5-atom Nb cluster on TiN(111) terminated by a complete O layer at the positions of the next N layer, most stable cluster geometry obtained, surface reaction not included | DFT (PBEsol) (remark: the same calculation in r2SCAN+rVV10 missed its lab check; a larger cell may hold a lower, longer shape; the program warned about an electronic state; an idealized termination) | E_bind per atom, free-atom reference (positive = stable) 5.83 eV
W (Im-3m), adsorbed atomic F on the (110) surface, unreconstructed, with the step along [1-11], on the vicinal (5 4 -1) surface with terraces 11.6 Å wide, one F per 8.2 Å of step, with F at the step, bonded to 2 W of the step's edge | DFT (PBEsol) (remark: not checked against measurements) | E − E(most stable terrace site) -0.88 eV
bare Au(111) surface, ordered monolayer of the alkyne C6H10 (R-C≡CH → RCC* + ½ H2, R = butyl), areal density 5.49 nm⁻², 2-molecule supercell | rev-vdW-DF2 (remark: not checked against measurements; without the herringbone reconstruction) | ΔE_rxn per molecule (vs uncoated surface + gas, negative if favourable) -0.03 eV | SAM formation energy per area vs the unfunctionalized surface and gas-phase precursor (favorable when negative) -0.2 eV/nm² | work function Φ of the uncoated substrate 5.48 eV
alpha-Al2O3 (R-3c), Ga on Al's site next to interstitial O, in its lowest form at each charge | hybrid DFT (HSE06) (remark: not checked against measurements) | relaxation volume in charge state +1 with the Fermi level at the valence band maximum 12.6 Å³ | trace of the relaxation volume tensor for q = +1, E_F at the CBM 20.8 Å³
α-quartz silica (P3₂21), C_O-Vac_O complex, total magnetic moment 1 μB for q = +3 and 0 μB for q = +2, metastable configuration at q = +2 | DD-r²SCAN (remark: one charge is never the lowest (negative U); a lower electronic state was found; the pair isn't bound at some charges; an unsure charge correction; one vibration describes it poorly; such values missed their lab check) | Huang–Rhys factor on the q = +3 potential energy surface, starting from the q = +2 structure 60 | effective vibrational quantum ħΩ at charge +3 along the generalized coordinate Q between charge states +3 and +2 38 meV | Huang–Rhys factor on the q = +2 potential energy surface, starting from the q = +3 structure 74 | effective vibrational quantum ħΩ at charge +2 along the generalized coordinate Q between charge states +3 and +2 27 meV | emission bandwidth at 0 K for electron capture by a center of charge +3 0.53 eV | full width at half maximum of the emission band at 0 K for hole capture at charge +2 0.50 eV
TiO₂ glass, reaction Ti-O + H2S → Ti-SH + H-O of one molecule with one Ti-O bond, arithmetic mean across 3 typical bonds | rev-vdW-DF2 on r²SCAN+rVV10 geometries (remark: the same calculation in r2SCAN+rVV10 missed its lab check on reaction energies; a learned potential made the glass; the search is unsure in glasses with a metal; many such bonds gave no path; at some sites the attacked bond doesn't fully break; at some sites it includes a lasting rearrangement of the glass) | reaction energy ΔE referenced to the isolated molecule and the bare glass, negative if favorable 2.14 eV
4H-SiC (P63mc), Li on C's site, 4H polytype, quasi-cubic (k) C site, charge +1, Li relaxed off the site, like an interstitial beside a vacancy, no free-carrier scattering, averaged over directions | PBEsol (partly with r²SCAN force constants) + T-matrix and Boltzmann transport (remark: the same calculation in r2SCAN missed its lab check on dopants that give free carriers; the defect's scattering is probably a little low; from a small supercell, whose images affect the defect strongly; sensitive to a small gap between the defect's levels) | critical defect density n_c for a 10% loss of lattice thermal conductivity (LTC) at 300 K 1.4e+18 cm^-3 | critical defect density n_c for a 50% loss of lattice thermal conductivity (LTC) at 300 K 2.6e+19 cm^-3
V_O defect in the interface region of SiO₂ on GaN(11̄00), 2-coordinated site (all Si) in amorphous SiO₂, 4.5 Å away from interface 1 | DFT (r2SCAN) (remark: one site in one model; one charge is only metastable; the same calculation in HSE06 missed its lab check) | E_t − E_v (+1/0), GaN -0.08 eV
one Xe atom on free-standing monolayer h-BN with a 16-atom hole (four rings, fused as in pyrene) whose 10 rim atoms each carry one H, TS for traversing the defect, its two faces distinct once relaxed, one named upper by convention | r²SCAN+rVV10 | height h relative to the sheet's mid-plane (positive above) 0.01 Å | lateral distance from the defect center 0.53 Å | Bader charge on Xe 0.03 e | nearest-neighbor distance from guest Xe to sheet H 2.95 Å | hole enlargement (displacement away from the guest in the sheet plane, averaged over the nearest atoms) 0.01 Å | maximum displacement of the membrane atoms 0.11 Å
lone Pd adatom at a step of Ni(100) whose edge runs along a close-packed row | transition-state theory on RPBE (remark: the same calculation in r2SCAN+rVV10 missed its lab check on barriers) | periphery-diffusion hopping rate per path along the foot of the step at 25 °C 2.5e+07 s⁻¹ | periphery-diffusion hopping rate per path along the foot of the step at 100 °C 2.6e+08 s⁻¹ | periphery-diffusion hopping rate per path along the foot of the step at 250 °C 3.7e+09 s⁻¹ | periphery-diffusion hopping rate per path along the foot of the step at 400 °C 1.6e+10 s⁻¹
monoclinic ZrO2 (P21/c), Sc on Zr's site next to Y on Zr's site, charge -1, spin 1/2, about C1 symmetry, nucleus: O with 3 Zr at 2.06 to 2.18 Å, 2.68 Å from the atom with the most spin | r²SCAN on HSE06 geometries (remark: this charge is never the stable one; in a test radical the isotropic part was over 25% off the all-electron value) | Fermi contact hyperfine coupling a_iso of ¹⁷O -13.4 MHz | anisotropic part b of the ¹⁷O hyperfine interaction (A∥ = a_iso + 2b) -12.3 MHz
w-AlN with 25% of the cation sites occupied by Mg and 25% by Zr (dopants in fully substituted c-axis columns), mechanically free, Al₂₄Mg₁₂Zr₁₂N₄₈ cell, homogeneous polarity inversion along the layered hexagonal pathway | DFT (r2SCAN) (remark: the same calculation in r2SCAN+rVV10 missed its lab check; real films switch at far lower fields) | intrinsic coercive field for forward switching, from the steepest slope of the energy path 12.1 MV/cm | intrinsic E_c from the steepest slope of the path (backward) 12.2 MV/cm
amorphous In-Ga-Zn oxide (In:Ga:Zn = 2:2:1), O atom (neighbours Ga at 1.86 Å (which has 4 O), In at 2.10 Å (5 O), In at 2.13 Å (6 O)), defect-free, quenched sample 5, 1 eV broadening, energy scale calibrated to ZnO's measured peak | r²SCAN with a full core hole (remark: not checked against measurements; a learned potential made the glass) | O K-edge absorption cross section at the 1st of 3 peaks 0.83 Mb | O K-edge XAS peak cross-section (peak 2 of 3) 0.84 Mb | O K-edge XANES intensity at the top of peak 3 of 3 (as a cross section) 0.49 Mb
monoclinic gallium oxide, Ca_Ga-Sn_Ga complex, charge 0, on the Ga site with 6 O at 1.94 to 2.07 Å, atom: Ca with 6 O at 2.14 to 2.35 Å, part of the defect | r²SCAN ΔSCF (remark: such values missed their lab check, which had only other elements) | Ca 2p binding energy minus that of calcium substituting for gallium in charge state -1 0.44 eV | Ca 2p BE shift due to initial-state effects, relative to the Ca-on-Ga defect at q = -1 0.45 eV | final-state contribution to the Ca 2p core-level shift relative to Ca on the Ga site in charge state -1 -0.01 eV
amorphous In-Zn oxide (In:Zn = 2:1), Zn atom (neighbours O at 1.89, 1.96 and 1.97 Å; H at 1.73 Å; nearest metal In at 2.98 Å; 1.73 Å from the defect) at interstitial H (charge -1; as H on metal; nearest metals Zn at 1.7 Å, In at 2.1 Å, In at 2.2 Å, In at 3.0 Å and In at 3.0 Å) | HSE06 on r²SCAN geometries (remark: such values missed their lab check; a learned potential made the glass; usually not the lowest form at this charge) | C_Q(⁶⁷Zn) 20.8 MHz | quadrupolar asymmetry parameter η_Q 0.50
fluorine-terminated m-HfO₂(1̄11) with a F surface density of 18.3 nm⁻², reaction Hf(CF3COO)* + F* + CF3COOH(g) → Hf(CF3COO)2* + HF(g) at a top Hf atom (originally bonded to 6 F; already out on the surface, 6.3 Å from its lattice site), 1.31 nm² supercell with the surface rebuilt | ωB97M-V//r²SCAN+rVV10 (remark: not checked against measurements; the surface has many rebuilt forms, and lower ones may exist; the surface is metastable, as it has a lower form) | ligand-uptake reaction energy -0.49 eV
(110) surface of molybdenum with a 2×1 superstructure of oxygen in threefold hollows at half-monolayer coverage, C atom (in C8H21N2Si; bonded to N and 3 C; one of 2 alike) of reacted SiH2(NHtBu)2 (split into C8H21N2Si (on O) and H (on Mo)), at a coverage of 0.55/nm² | PBEsol ΔSCF on r²SCAN+rVV10 geometries (remark: not checked against measurements; other products may be lower) | core-level C 1s binding-energy shift (relative to C bonded to N and 3 C in gaseous SiH2(NHtBu)2, after adding the adsorbate-free surface's work function) 0.04 eV
Si₂Ge≡Ge• centre near the SiO₂/relaxed Si₀.₅Ge₀.₅(001) interface, 0.5 Å into the Si0.5Ge0.5 from interface 2, total charge 0, reaction: Ge-H + HF → Ge-F + H2 | hybrid DFT (HSE06) (remark: one path at one site in one model; not checked against measurements) | forward reaction barrier 1.55 eV
amorphous phase of In-Ga-Zn-O with 1:4:1 cation stoichiometry, O atom (bonded to 3 Ga; 3.45 Å from the defect) at interstitial H (charge +1; as a hydroxyl; nearest metals Ga at 2.3 Å, Zn at 2.4 Å, Zn at 2.4 Å, Ga at 2.7 Å and Ga at 3.0 Å) | HSE06 on r²SCAN geometries (remark: such values missed their lab check; a learned potential made the glass) | ¹⁷O quadrupolar coupling constant C_Q 5.74 MHz
wz-AlN:Zn,Zr with 16.7% Zn and 16.7% Zr as percentages of all cation sites, (0001) thin film under -3% biaxial strain, one quasirandom Al₃₂Zn₈Zr₈N₄₈ supercell | r²SCAN+rVV10 | average AIM (Bader) charge of N -2.23 e
[Ru(C₃H₄N₂)₂(H₂O)₄]2+ in water, octahedral, singlet, ligand bound by 2 ring N, protonated at ring N ×2; ligand, in any protonation state: imidazole | B3LYP-D4/C-PCM with 12 explicit outer waters | mean length of the bonds between Ru and the ligand's endocyclic N 2.036 Å | Ru–water bond distance (avg.) 2.176 Å | number of hydrogen bonds accepted from the solute by outer-shell water molecules 9 | no. of H-bonds accepted from outer H₂O 3
V_O with 2 N substituting for 2 adjacent O, near the amorphous HfO₂/amorphous In₂O₃ interface, z = 2.4 Å into amorphous In₂O₃, with z = 0 at interface 1 | HISS (remark: one site in one model; the defect moves or rebonds away from this site; an unsure charge correction; the same calculation in HSE06 missed its lab check) | ε(+6/+5) − E_VBM, a-In₂O₃ 1.91 eV
rearranged form of bare monoclinic HfO2(001), then modified (O replaced by S: 0.9 per nm²), recoil ejection of Hf from the surface, kick along the outward normal to the Hf atom, which has 5 Hf-O and 1 Hf-S bonds to the surface and lies 0.88 Å below the highest atom, 1.06 nm² cell at 0 K, one trajectory after a recoil of 15.38 eV, the departing fragment being the kicked atoms with any ligands that hung on them, less any that have broken away | r²SCAN molecular dynamics (remark: may be off, as the trajectory didn't conserve energy well) | kinetic energy of the departing fragment along the surface normal at t = 14.25 fs 13.68 eV | kinetic energy of the departing fragment along the surface normal at t = 26.31 fs 11.75 eV | kinetic energy of the departing fragment along the surface normal at t = 42.06 fs 9.76 eV | kinetic energy of the departing fragment along the surface normal at t = 59.28 fs 8.18 eV | kinetic energy of the departing fragment along the surface normal at t = 74.28 fs 6.00 eV | kinetic energy of the departing fragment along the surface normal at t = 100.18 fs 3.06 eV
reaction Cu(Me-amd)* → Cu(CH3NC(CH3)NCH2)* + H* on Al-terminated θ-CuAl2(001) precovered with 2.2 Me-amd per nm², 1.83 nm² cell, Me-amd: N,N'-dimethylacetamidinate | rev-vdW-DF2 (remark: this method missed its lab check on clean surfaces' barriers; the layer has a lower arrangement that the search missed; the surface itself rearranges; the layer rearranges into a higher form than its reference, and a lower one may exist; the clean surface was searched harder than the layer; the clean surface's cell may differ in width) | ΔE_TS relative to the clean surface (gas-phase reference for both) 1.48 eV
gaseous As(NH2)2, name: diamidoarsenic | binary-encounter-Bethe (BEB) theory on G0W0 levels//ωB97X-D3(BJ) (remark: not checked against measurements) | total electron ionization cross section at 50 eV 9.71 Å² | total electron ionization cross section at 70 eV 10.0 Å² | total electron ionization cross section at 100 eV 9.57 Å² | total electron ionization cross section at 200 eV 7.42 Å² | total electron ionization cross section at 500 eV 4.27 Å² | total electron ionization cross section at 1000 eV 2.57 Å²
Os₂Al₃ intermetallic (I4/mmm), unsupported 0.71-nm-thick nanosheet with (001) faces, made, 5-atomic-layer slab, Al-terminated on both sides, unrelaxed spacing of 1.26 Å to the subsurface Os layer, T = 300 K, transport along [010], projected onto atomic spheres | DFT (r2SCAN) | fraction of the ballistic conductance carried by layer 1 from the top (Al) 3.4 % | fraction of the ballistic conductance carried by layer 2 from the top (Os) 45.9 % | fraction of the ballistic conductance carried by layer 3 from the top (Al) 1.4 %
CH₃/PtSi(011) (b < a < c setting, Si-terminated) with 5.1 F/nm² preadsorbed, A = 1.58 nm² | rev-vdW-DF2 (remark: the surface itself rearranges; the layer rearranges into a higher form than its reference, and a lower one may exist) | total net Bader charge summed over the adsorbate atoms -0.58 e | change in surface work function after adsorption -0.29 eV | highest adsorbate normal-mode frequency (harmonic approximation) 3027 cm^-1
amorphous phase of In-Ga-Zn-O with 2:3:1 cation stoichiometry, In atom (bonded to 5 O; 3.24 Å from the defect) at an O vacancy holding one H (charge -1; as H on metal; the missing O was bonded to 1 In, 1 Ga and 1 Zn; nearest metals In at 1.8 Å, Zn at 2.1 Å, Ga at 2.3 Å, In at 3.2 Å and In at 3.3 Å) | DFT (r2SCAN) (remark: not checked against measurements; a learned potential made the glass; it may ionize in a larger cell; metals trap two of the electrons, and in HSE06 such forms are almost never as stable as charge +1; includes a lasting rearrangement of the glass; without the cell's charged background, about 0.2 eV higher per unit of positive charge; with the core hole its sign may differ) | initial-state In 1s binding energy relative to the average for indium in the defect-free film -0.02 eV | initial-state indium 1s core-electron binding energy minus that of the same atom without the defect -0.18 eV
magnesium oxide (MgO), Fe_Mg defect, spin magnetic moments of 4 and 5 μB in charge states +2 and +1, respectively | HISS + one-dimensional multiphonon theory with HSE06 coupling (remark: other routes probably dominate; such values missed their lab check badly, and real capture can be far faster) | direct nonradiative multiphonon hole capture cross section at T = 300 K, initial charge state +1 1.4e-23 cm²
near-interfacial K_i defect in a SiO₂/Si₃N₄ stack, 2.6 Å into the amorphous SiO2 from interface 2, bonded to 7 O at charge +1, Fermi level at the VBM of amorphous Si3N4, against bcc K | HISS (remark: one site in one model; a hybrid's energy for a metal is a doubtful reference; not checked against measurements) | defect formation energy in charge state +1 -4.25 eV
interstitial H in the near-interface region of a pseudomorphic Al₀.₂₅Ga₀.₇₅As/GaAs(001) heterostructure, 2.8 Å into the Al0.25Ga0.75As from interface 1, bonded to 1 As + 1 Ga at charge +1, bonded to 1 Al at charge -1, Fermi level at the VBM of GaAs, against H2 molecules | HISS (remark: one site in one model; its depth differs with its charge; not checked against measurements) | defect formation energy in charge state +1 0.65 eV
added V atom in a-Mo₂C, initial guess: largest voids, structure relaxed, mean across sites | RPBE on r²SCAN geometries (remark: not checked against measurements; a learned potential made the glass) | formation energy in the V-rich limit (bulk V reference) 0.08 eV